compound, space group, case, functional, result
trigonal NaSbTeO6, No. 149, temperature: 300, r²SCAN, "κL along the highest-κ direction at 300 K (r2SCAN, BTE) 17.48 W m-1 K-1; κ_lat along the lowest-conductivity axis (T = 300 K, r²SCAN) 2.00 W m-1 K-1; κph anisotropy (most conductive over least conductive direction) at T = 300 K in r2SCAN 8.7; average lattice thermal conductivity κL at 300 K without isotope scattering (Boltzmann transport equation, r2SCAN) 12.50 W m-1 K-1; average frequency-normalised phonon broadening at 300 K at the r2SCAN level 1.4 %; relative coherence contribution to the lattice thermal conductivity at 300 K (BTE, r2SCAN) 1 %"
tetragonal LaBi2O4I, No. 123, temperature: 300, r²SCAN, "κL along the highest-κ direction at 300 K (r2SCAN, BTE) 6.73 W m-1 K-1; lowest directional κL at 300 K (r2SCAN, phonon BTE) 1.25 W m-1 K-1; κph anisotropy ratio (max/min, 300 K, r2SCAN-BTE) 5.40; average lattice thermal conductivity κL at 300 K without isotope scattering (Boltzmann transport equation, r2SCAN) 4.90 W m-1 K-1; average frequency-normalised phonon broadening at 300 K at the r2SCAN level 3.5 %; relative coherence contribution to the lattice thermal conductivity at 300 K (r2SCAN) 4 %"
RaPdF6, R-3, temperature: 300, r²SCAN, "κL along the highest-κ direction at 300 K (r2SCAN, BTE) 3.71 W m-1 K-1; κ_lat along the lowest-conductivity axis (T = 300 K, r²SCAN) 1.76 W m-1 K-1; κph anisotropy (most conductive over least conductive direction) at T = 300 K in r2SCAN 2.1; average lattice thermal conductivity κL at 300 K without isotope scattering (Boltzmann transport equation, r2SCAN) 2.41 W m-1 K-1; average frequency-normalised phonon broadening at 300 K at the r2SCAN level 2.9 %; relative coherence contribution to the lattice thermal conductivity at 300 K (BTE, r2SCAN) 5 %"
pyrite-type zinc difluoride, -, temperature: 300, r²SCAN, "κL along the highest-κ direction at 300 K (r2SCAN, BTE) 4.71 W m-1 K-1; lowest directional κL at 300 K (r2SCAN, phonon BTE) 4.71 W m-1 K-1; κph anisotropy ratio (max/min, 300 K, r2SCAN-BTE) 1.00; average lattice thermal conductivity κL at 300 K without isotope scattering (Boltzmann transport equation, r2SCAN) 4.74 W m-1 K-1; average frequency-normalised phonon broadening at 300 K at the r2SCAN level 4.1 %; relative coherence contribution to the lattice thermal conductivity at 300 K (BTE, r2SCAN) 13 %"
AgZn2InS4, Pmn21, temperature: 300, r²SCAN, "κL along the highest-κ direction at 300 K (r2SCAN, BTE) 4.31 W m-1 K-1; average lattice thermal conductivity κL at 300 K without isotope scattering (Boltzmann transport equation, r2SCAN) 3.98 W m-1 K-1; relative weight of four-phonon processes in the scattering of heat-conducting phonons at 300 K (r2SCAN Boltzmann transport) 24 %; cutoff MFP giving half of the total lattice thermal conductivity at 300 K by the BTE with the r2SCAN meta-GGA 127.9 nm"
orthorhombic MgNb2O4, No. 44, temperature: 300, r²SCAN, "κL along the highest-κ direction at 300 K (r2SCAN, BTE) 39.64 W m-1 K-1; κ_lat along the lowest-conductivity axis (T = 300 K, r²SCAN) 7.42 W m-1 K-1; κph anisotropy (most conductive over least conductive direction) at T = 300 K in r2SCAN 5.3; average lattice thermal conductivity κL at 300 K without isotope scattering (Boltzmann transport equation, r2SCAN) 26.39 W m-1 K-1; average frequency-normalised phonon broadening at 300 K at the r2SCAN level 0.7 %; relative coherence contribution to the lattice thermal conductivity at 300 K (BTE, r2SCAN) 1 %"
hexagonal Li3WO3N, No. 186, temperature: 300, r²SCAN, "κL along the highest-κ direction at 300 K (r2SCAN, BTE) 17.44 W m-1 K-1; average lattice thermal conductivity κL at 300 K without isotope scattering (Boltzmann transport equation, r2SCAN) 12.79 W m-1 K-1; relative weight of four-phonon processes in the scattering of heat-conducting phonons at 300 K (r2SCAN Boltzmann transport) 6 %; cutoff MFP giving half of the total lattice thermal conductivity at 300 K by the BTE with the r2SCAN meta-GGA 63.9 nm; phononic thermal conductivity κph parallel to the crystallographic a axis at 300 K from the BTE at the r2SCAN level 10.10 W m-1 K-1; r2SCAN lattice thermal conductivity κL in the b direction at 300 K from the phonon Boltzmann equation 10.10 W m-1 K-1"
Rb2PoO3, P21/c, temperature: 300, r²SCAN, "κL along the highest-κ direction at 300 K (r2SCAN, BTE) 1.06 W m-1 K-1; average lattice thermal conductivity κL at 300 K without isotope scattering (Boltzmann transport equation, r2SCAN) 0.94 W m-1 K-1; relative weight of four-phonon processes in the scattering of heat-conducting phonons at 300 K (r2SCAN Boltzmann transport) 13 %; cutoff MFP giving half of the total lattice thermal conductivity at 300 K by the BTE with the r2SCAN meta-GGA 14.3 nm; phononic thermal conductivity κph parallel to the crystallographic a axis at 300 K from the BTE at the r2SCAN level 0.82 W m-1 K-1; r2SCAN lattice thermal conductivity κL in the b direction at 300 K from the phonon Boltzmann equation 1.00 W m-1 K-1"
pyrite platinum diphosphide, -, "temperature: 300, grain: 20", r²SCAN, "κL along the highest-κ direction at 300 K (r2SCAN, BTE) 65.01 W m-1 K-1; average lattice thermal conductivity κL at 300 K without isotope scattering (Boltzmann transport equation, r2SCAN) 68.06 W m-1 K-1; relative weight of four-phonon processes in the scattering of heat-conducting phonons at 300 K (r2SCAN Boltzmann transport) 4 %; cutoff MFP giving half of the total lattice thermal conductivity at 300 K by the BTE with the r2SCAN meta-GGA 252.2 nm"
layered LiRhO2, No. 166, temperature: 300, r²SCAN, "κL along the highest-κ direction at 300 K (r2SCAN, BTE) 8.10 W m-1 K-1; average lattice thermal conductivity κL at 300 K without isotope scattering (Boltzmann transport equation, r2SCAN) 6.35 W m-1 K-1; relative weight of four-phonon processes in the scattering of heat-conducting phonons at 300 K (r2SCAN Boltzmann transport) 32 %; cutoff MFP giving half of the total lattice thermal conductivity at 300 K by the BTE with the r2SCAN meta-GGA 7.8 nm"
tetragonal ThAgAsO, No. 129, temperature: 300, r²SCAN, "κL along the highest-κ direction at 300 K (r2SCAN, BTE) 4.84 W m-1 K-1; lowest directional κL at 300 K (r2SCAN, phonon BTE) 1.86 W m-1 K-1; κph anisotropy ratio (max/min, 300 K, r2SCAN-BTE) 2.60; average lattice thermal conductivity κL at 300 K without isotope scattering (Boltzmann transport equation, r2SCAN) 3.85 W m-1 K-1; average frequency-normalised phonon broadening at 300 K at the r2SCAN level 2.6 %; relative coherence contribution to the lattice thermal conductivity at 300 K (BTE, r2SCAN) 5 %"
hexagonal KGaSi, No. 194, -, r²SCAN, "κL along the highest-κ direction at 300 K (r2SCAN, BTE) 12.16 W m-1 K-1; cutoff MFP giving half of the total lattice thermal conductivity at 300 K by the BTE with the r2SCAN meta-GGA 22.7 nm; average lattice thermal conductivity κL at 300 K without isotope scattering (Boltzmann transport equation, r2SCAN) 9.45 W m-1 K-1; relative weight of four-phonon processes in the scattering of heat-conducting phonons at 300 K (r2SCAN Boltzmann transport) 26 %; r2SCAN lattice thermal conductivity for 50 nm grains normalized to the bulk value at 300 K 62 %"
CaAl2Si2-type BaMg2As2, P-3m1, "temperature: 300, grain: 50", r²SCAN, "κL along the highest-κ direction at 300 K (r2SCAN, BTE) 6.68 W m-1 K-1; average lattice thermal conductivity κL at 300 K without isotope scattering (Boltzmann transport equation, r2SCAN) 6.24 W m-1 K-1; relative weight of four-phonon processes in the scattering of heat-conducting phonons at 300 K (r2SCAN Boltzmann transport) 7 %; cutoff MFP giving half of the total lattice thermal conductivity at 300 K by the BTE with the r2SCAN meta-GGA 38.5 nm; r2SCAN lattice thermal conductivity for 50 nm grains normalized to the bulk value at 300 K 52 %"
monoclinic Cu2AlRhO4, No. 10, temperature: 300, r²SCAN, "κL along the highest-κ direction at 300 K (r2SCAN, BTE) 56.11 W m-1 K-1; average lattice thermal conductivity κL at 300 K without isotope scattering (Boltzmann transport equation, r2SCAN) 44.70 W m-1 K-1; relative weight of four-phonon processes in the scattering of heat-conducting phonons at 300 K (r2SCAN Boltzmann transport) 14 %; cutoff MFP giving half of the total lattice thermal conductivity at 300 K by the BTE with the r2SCAN meta-GGA 97.1 nm; phononic thermal conductivity κph parallel to the crystallographic a axis at 300 K from the BTE at the r2SCAN level 32.01 W m-1 K-1; r2SCAN lattice thermal conductivity κL in the b direction at 300 K from the phonon Boltzmann equation 43.76 W m-1 K-1"
fluorite-type strontium fluoride, -, -, r²SCAN, "κL along the highest-κ direction at 300 K (r2SCAN, BTE) 10.07 W m-1 K-1; cutoff MFP giving half of the total lattice thermal conductivity at 300 K by the BTE with the r2SCAN meta-GGA 21.1 nm; average lattice thermal conductivity κL at 300 K without isotope scattering (Boltzmann transport equation, r2SCAN) 10.08 W m-1 K-1; relative weight of four-phonon processes in the scattering of heat-conducting phonons at 300 K (r2SCAN Boltzmann transport) 9 %"
Ca3Bi2Ge3O12, Ia-3d, temperature: 300, r²SCAN, "κL along the highest-κ direction at 300 K (r2SCAN, BTE) 1.61 W m-1 K-1; average lattice thermal conductivity κL at 300 K without isotope scattering (Boltzmann transport equation, r2SCAN) 1.62 W m-1 K-1; relative weight of four-phonon processes in the scattering of heat-conducting phonons at 300 K (r2SCAN Boltzmann transport) 7 %; cutoff MFP giving half of the total lattice thermal conductivity at 300 K by the BTE with the r2SCAN meta-GGA 8.4 nm"